Simulation summary

We ran r2SCAN on an O atom (bonded to 1 In, 2 Ga and 1 Zn; 3.59 Å from the defect) at interstitial H (charge -1; as a hydroxyl; nearest metals Ga at 2.4 Å, In at 2.5 Å, Zn at 2.5 Å, In at 2.8 Å and In at 2.8 Å) in a-InGaZnO4 cooled at a rate of 270 × 10¹² K/s (remark: not checked against measurements; a learned potential made the glass; metals trap two of the electrons, and in HSE06 such forms are almost never as stable as charge +1; includes a lasting rearrangement of the glass; without the cell's charged background, about 0.2 eV higher per unit of positive charge; with the core hole its sign may differ) and found that its initial-state O 1s binding-energy shift (relative to its element's mean in the defect-free film) is 0.60 eV and its initial-state O 1s binding-energy shift (relative to the same atom without the defect) is 0.00 eV. We ran r2SCAN on an O atom (of a hydroxyl; neighbours Zn at 2.03 Å (which has 4 O), In at 2.29 Å (5 O); H at 0.988 Å; 0.99 Å from the defect) at interstitial H (charge -1; as a hydroxyl; nearest metals In at 2.6 Å, Zn at 2.6 Å, In at 2.7 Å, Zn at 2.7 Å and In at 2.8 Å) in amorphous 5:1:6 indium-gallium-zinc oxide (remark: not checked against measurements; a learned potential made the glass; the structure isn't a minimum in HSE06; it may ionize in a larger cell; metals trap two of the electrons, and in HSE06 such forms are almost never as stable as charge +1; without the cell's charged background, about 0.2 eV higher per unit of positive charge; with the core hole its sign may differ) and found that its initial-state O 1s binding-energy shift (relative to its element's mean in the defect-free film) is 0.09 eV and its initial-state O 1s binding-energy shift (relative to the same atom without the defect) is 0.03 eV. When an O atom (bonded to 1 In, 1 Ga and 1 Zn; 2.66 Å from the defect) at interstitial H (charge +1; as a hydroxyl; nearest metals Ga at 2.4 Å, In at 2.6 Å, In at 2.6 Å, Zn at 2.7 Å and Zn at 2.9 Å) in amorphous 1:3:6 indium-gallium-zinc oxide is calculated with r2SCAN (remark: not checked against measurements; a learned potential made the glass; without the cell's charged background, about 0.2 eV higher per unit of positive charge; with the core hole its sign may differ), the initial-state O 1s binding-energy shift (relative to its element's mean in the defect-free film) is -0.40 eV and the initial-state O 1s binding-energy shift (relative to the same atom without the defect) is 0.28 eV.